Simulation summary

r2SCAN+rVV10 gives Na2InGaS4 (I-4) a calculated minimum direct band gap of 2.79 eV. DFT-HSE06 predicts that half-Heusler YNiBi (F-43m) has a calculated Eg of 0.31 eV. r2SCAN+rVV10 predicts that K2MgP (potassium magnesium phosphide) (P4/nmm) has a mean atomic volume of 35.0 Å³/atom. DFT-r2SCAN gives Nb3Re3Si2B (Fmmm) a mean atomic volume of 14.0 Å³/atom. DFT-PBE gives intermetallic Sr2Au (I4/mmm) a magnetic moment per atom of 0.00 μ_B/atom. DFT-r2SCAN predicts that intermetallic W3Be2 (P4/mbm) has a magnetic moment per atom of 0.00 μ_B/atom. r2SCAN+rVV10 gives antiperovskite silver sulfobromide a density ρ of 6.39 g/cm³, a formation energy with respect to competing phases of 74 meV per atom and a cohesion energy of 2.98 eV atom⁻¹. r2SCAN+rVV10 gives Ti2O3(OH)2·2H2O (Fmm2) a density ρ of 2.68 g/cm³, a formation energy with respect to competing phases of 65 meV per atom and a cohesion energy of 4.85 eV atom⁻¹. DFT-r2SCAN predicts that La2C2I (P3121) has an ωp,mid/ωp,min of 14.2. DFT-r2SCAN predicts that Tl4BaS3 (I4/mcm) has an E_form of -0.86 eV atom⁻¹. DFT-r2SCAN predicts that MgWP2 (magnesium tungsten phosphide) (P63/mmc) has a mean atomic volume of 16.2 Å³/atom. DFT-HSE06 gives Li3BrF6 (Cm) a magnetic moment per atom of 0.00 μ_B/atom. an optimally tuned hybrid with spin-orbit coupling gives AgLuS2 (silver lutetium sulfide) (R-3m) a calculated Eg of 3.34 eV. DFT-r2SCAN predicts that HfCrSi (hafnium chromium silicide) (Pnma) has a magnetic moment per atom of 0.00 μ_B/atom. DFT-HSE06 predicts that Li2CeF6 (lithium cerium fluoride) (P-31m) has a calculated minimum direct band gap of 5.15 eV. r2SCAN+rVV10 predicts that LaBr4O2(ClO2) (Pc) has a mean atomic volume of 19.9 Å³/atom.